DFT results

* (0001) Au3Ag surface in P63/mmc, 7.2 Å film: HSE06 mean density of states in a window of roughly ±0.2 eV centred on EF 0.330 states/eV per atom
* (1 0 0) Y2Pd2Au surface in P4/mbm, 7.4 Å film: PBEsol (remark: doubtful) mean density of states in a window of roughly ±0.2 eV centred on EF 0.520 states/eV per atom
* (0 0 1) TiPdP surface in Pnma, 14.6 Å film: HSE06 mean density of states in a window of roughly ±0.2 eV centred on EF 0.513 states/eV per atom
* (1 0 0) MgLaY surface in I4mm, 9.4 Å film: HSE06 mean density of states in a window of roughly ±0.2 eV centred on EF 0.697 states/eV per atom